First-principles data

- CaMgGe (Pnma): r2SCAN (remark: without LO-TO splitting) highest optical phonon frequency at Γ 274 cm^-1
- In2GaAlP3Sb (Cm): HSE06 highest Γ-point phonon frequency of the simulation cell 387.3 cm^-1, enthalpy of mixing ΔH_mix from the R3m end members In3AlP3Sb and Ga3AlP3Sb 11.99 meV atom⁻¹
- ScYCS (R3m): PBEsol near-Fermi-level density of states (DOS, window half-width ≈ 0.2 eV) 0.076 states/eV per atom, modulus of rigidity (Hill average) 83.69 GPa, VRH-averaged elastic modulus E 203.9 GPa, c11 229.1 GPa, c12 69.83 GPa, c13 65.57 GPa
- Bi2ZnMgLi2 (P-4m2), keeping the Li2MgZnSb2 lattice: LDA lowest optical phonon frequency at Γ (imaginary shown as negative) 33.88 cm^-1
- Zn2Ni3La (Cmmm): PBEsol longitudinal wave velocity of the polycrystalline aggregate 4.779 km s⁻¹, transverse sound velocity vt of the polycrystalline aggregate 2.436 km s⁻¹, Debye temperature derived from elastic moduli 330.2 K
- Ba3Y4O9 (R-3): PBEsol atomic volume 16.7 A^3/atom
- Li2H6PtO6 (P-3), under biaxial strain of -0.75% in the (0001) plane: rVV10 E_strain 0.310 meV atom⁻¹, average in-plane normal stress (+ tensile, − compressive) -0.893 GPa
- CSi3 (P3m1): PBEsol a 3.383 Å, length of lattice vector c 17.62 Å, ρ 2.747 g/cm3, mean distance to the closest neighbouring atom 2.017 Å
- Ge2PtS2Te (P3m1): LDA formation energy from the elements -0.20 eV/atom
- MnCaF6 (R-3), uniaxially strained by -4.5% along [0001]: HISS largest atomic spin magnetic moment 2.650 Bohr magnetons, E_strain 2.973 meV atom⁻¹, applied uniaxial stress (σ > 0 for tension) -1.252 GPa
- VMgCaI6 (P312), under biaxial strain of +2% in the (0001) plane: HSE06+D3 strain along the (0001) plane normal -1.269 %
- BiZn4CsAs2 (P4/mmm), pressure: 1 GPa: SCAN near-Fermi-level density of states (DOS, window half-width ≈ 0.2 eV) 0.086 states/eV per atom